Computed values

hexagonal TaN (space group P-6m2, no. 187), C bound to the N vacancy, carbon with 6 Ta in its first coordination shell by r2SCAN => shortest C-Ta interatomic distance 2.22 Å, d(C–V_N) with the vacancy at the nearest ideal N site 0.00 Å